Task: estimate the r²SCAN result for Ta4Mn5Al (P4/mmm).
Answer: 5d orbital population per Ta atom (occupied states) 4.0, occupied Ta 5d band centre relative to E_F -2.86 eV, 3d orbital population per Mn atom (occupied states) 5.9, occupied Mn 3d band centre relative to E_F -2.34 eV, 3p orbital population per Al atom (occupied states) 2.7 and occupied Al 3p band centre relative to E_F -3.58 eV

Q: What does r²SCAN give for Cr2Ag2O7 (C2/m, monoclinic)?
A: The pressure derivative of the band gap is -51.2 meV/GPa, the calculated hydrostatic deformation potential of the gap (dE_g/dlnV) is 2.59 eV and the K is 50.7 GPa.

Task: estimate the r²SCAN+rVV10 result for W2TlRb3S8 (P-3m1, trigonal).
Answer: E_hull 72 meV per atom, E_coh per atom 4.25 eV/atom, D_calc 4.09 g/cc and DFT+SOC formation energy -0.931 eV/atom

Q: What does r²SCAN give for TiEuSrO4 (I4mm, tetragonal)?
A: The average Bader volume per Sr atom is 16.1 Å3, the average Bader volume per Eu atom is 17.4 Å3, the average Bader volume per Ti atom is 6.7 Å3 and the average Bader volume per O atom is 13.4 Å3.

Task: estimate the r²SCAN result for Sr2Ge (Fm-3m).
Answer: E_form -0.64 eV/atom

Task: estimate the r²SCAN result for Y4AuGaO (Cmcm).
Answer: solar absorptance of an opaque sample 47 %, visible transmittance T_vis at a film thickness of 10 nm 27 %, energy width ΔE of the hyperbolic window 0.00 eV and mean imaginary part of the interband dielectric function from 800 to 2500 nm 27

Q: What does r²SCAN give for CoCaLi3N3 (R-3, rhombohedral)?
A: The calculated band gap is 0.00 eV.

Q: What does r²SCAN give for Cu3SF2 (Imm2, orthorhombic)?
A: The ρλ product along the least favorable axis is 228 ×10⁻¹⁶ Ω m².

Task: estimate the r²SCAN result for BiSn2La4 (I-42d, tetragonal).
Answer: average Bader volume per La atom 26.6 Å3, average Bader volume per Sn atom 44.2 Å3 and average Bader volume per Bi atom 44.9 Å3

Q: What does r²SCAN give for GaIrLaN (P4/nmm, tetragonal)?
A: The ε″ (interband, 0.5 eV) is 116, the ε″ (interband, 0.75 eV) is 30, the ε″ (interband, 1 eV) is 9.6, the ε″ (interband, 1.25 eV) is 4.9, the ε″ (interband, 1.5 eV) is 3.2 and the ε″ (interband, 2 eV) is 5.0.

Q: What does r²SCAN+U give for Ti3MgLa4O12 (P-1, triclinic)?
A: The onset of opposite-spin states below the top of the valence band is 3.09 eV and the fully spin-polarised energy range at the bottom of the conduction band is 0.10 eV.

Q: What does r²SCAN+SOC give for InLaTe2 (R-3m, rhombohedral)?
A: The valence-band spin splitting is 0.00 meV, the spin-splitting parameter α of the valence band is 0.00 eV Å, the SOC-induced conduction-band spin splitting is 0.00 meV and the spin-splitting coefficient α_CB is 0.00 eV Å.

Task: estimate the r²SCAN+U result for PuCe3O8 (Cmmm, orthorhombic).
Answer: magnetic moment on the plutonium atom 3.63 Bohr magnetons

Task: estimate the r²SCAN+U result for CrNa6Cl8 (I4/mmm, tetragonal).
Answer: E_form -1.94 eV/atom

Q: What does r²SCAN give for In4Rh2Zr5 (Pbam, orthorhombic)?
A: The zirconium 4d density of states at the Fermi energy per eV per zirconium atom is 0.36, the rhodium 4d density of states at the Fermi energy per eV per rhodium atom is 0.20, the indium 5s density of states at the Fermi energy per eV per indium atom is 0.015 and the indium 5p density of states at the Fermi energy per eV per indium atom is 0.12.

Task: estimate the r²SCAN+rVV10 result for IrRhBa2 (R3m, rhombohedral).
Answer: ε″ (interband, 3 eV) 13 and ε″ (interband, 5 eV) 4.2

Q: What does r²SCAN+rVV10 give for PdKPSe4 (I4/mcm, tetragonal)?
A: The hole effective mass m_h* in the (001) plane is 1.8 m₀ and the m_h* (∥ c) is 1.3 m₀.

Task: estimate the r²SCAN+U shifted to the HSE06 gap result for Fe2NaF6 (P4_2nm, tetragonal).
Answer: n_∞ 1.53, ε_inf 2.35, optical constant n at 589 nm 1.56, birefringence Δn at long wavelengths 0.014, birefringence value (Δn) at λ = 589 nm 0.014 and energy at which direct absorption first reaches 1 per micrometre 3.87 eV

Q: What does r²SCAN+U give for Cu2OF2 (Fddd)?
A: The average Bader volume per Cu atom is 11.8 Å3, the average Bader volume per O atom is 12.7 Å3 and the average Bader volume per F atom is 16.3 Å3.

Task: estimate the r²SCAN result for LaOsGeSi (P21/m).
Answer: absorption cross section per particle volume (C_abs/V) for a small sphere immersed in water, 400 to 700 nm 12 μm²/μm³ and absorption cross section per particle volume (C_abs/V) for a small sphere immersed in water, 700 to 1350 nm 6.1 μm²/μm³

Task: estimate the r²SCAN result for Zn2Cu9Ca (I4_1/amd, tetragonal).
Answer: average Bader volume per Ca atom 13.3 Å3, average Bader volume per Cu atom 13.9 Å3 and average Bader volume per Zn atom 12.7 Å3

Q: What does r²SCAN give for Pu3AlTl2O12 (C2/m, monoclinic)?
A: The nearest-neighbour bond length d(Al–O) is 1.86 Å, the nearest-neighbour bond length d(Pu–O) is 1.88 Å and the nearest-neighbour bond length d(Tl–O) is 2.84 Å.

Task: estimate the r²SCAN result for SrSi7P10 (P1, triclinic).
Answer: shear modulus 36.3 GPa, tensile modulus 90.2 GPa, transverse contraction ratio 0.24, D_calc 2.69 g/cc, K 58.1 GPa and A^U 1.0

Task: estimate the HSE result for TlRb4F5 (I4, tetragonal).
Answer: calculated band gap 5.76 eV

Q: What does r²SCAN give for TaTi2ScC4 (I4/mmm, tetragonal)?
A: The Ti NQCC (absolute value) is 1.20 MHz, the frequency of the uppermost Ti NQR line is 0.258 MHz, the V_zz(Ta) is -3.21 ×10²¹ V/m², the asymmetry parameter of the electric field gradient at Ta is 0.00, the Ta NQCC (absolute value) is 246 MHz and the frequency of the uppermost Ta NQR line is 52.7 MHz.

Q: What does r²SCAN give for CuRh2Mg3Y3 (P-62m, hexagonal)?
A: The energy width ΔE of the hyperbolic window is 0.00 eV and the mean imaginary part of the interband dielectric function from 800 to 2500 nm is 44.

Q: What does r²SCAN give for Ca2Cu2As3 (Cmcm)?
A: The ρλ product along the least favorable axis is 72.2 ×10⁻¹⁶ Ω m².

Q: What does r²SCAN+U give for Li2Ni3P4O14 (P2_1/c, monoclinic)?
A: The B/G is 1.73, the speed of sound (longitudinal) is 6.65 km/s, the transverse speed of sound is 3.80 km/s, the average speed of sound is 4.22 km/s, the Debye characteristic temperature is 571 K and the minimum lattice thermal conductivity is 1.6 W/mK.

Q: What does r²SCAN give for WO2 (P4_2/mnm, tetragonal)?
A: The average tungsten spin moment with its induced spin polarisation included is 1.99 Bohr magnetons.

Q: What does r²SCAN give for CrPd6In (P4/mmm)?
A: The 11 component of the elastic stiffness tensor in Voigt notation is 196 GPa, the 12 component of the elastic stiffness tensor in Voigt notation is 147 GPa, the 13 component of the elastic stiffness tensor in Voigt notation is 147 GPa, the 33 component of the elastic stiffness tensor in Voigt notation is 195 GPa, the 44 component of the elastic stiffness tensor in Voigt notation is 77.3 GPa and the 66 component of the elastic stiffness tensor in Voigt notation is 79.7 GPa.

Q: What does r²SCAN give for PtCoFe (Imm2, orthorhombic)?
A: The E_form is -0.20 eV/atom.

Task: estimate the r²SCAN+U+rVV10 result for MnRbBr3 (P6_3cm, hexagonal).
Answer: net spin moment 0.00 μB per atom